DFT results

r2SCAN on r2SCAN+rVV10 geometries run on hydroxylated monoclinic HfO2(-111), with 2.3 terminal OH and 2.3 bridging OH per nm², surface O atom (bonded to Hf, and to Mo of the adsorbate; accepting an H bond from O; 0.3 Å above the adsorbate-free surface's top heavy atom; one of 2 alike) beside the adsorbed product of the step O-H* + O-MoO2Cl* → (O)2MoO2* + HCl (earlier: MoO2Cl2 binds at O-H and loses Cl as HCl), coverage 0.76 per nm² (remark: the product may have lower forms) finished: Bader effective charge of oxygen in the ground state = -1.12 e, final-state Bader charge of O, including the core-hole charge = -0.70 e, initial-state O 1s CLS range over like atoms (max − min) = 0.21 eV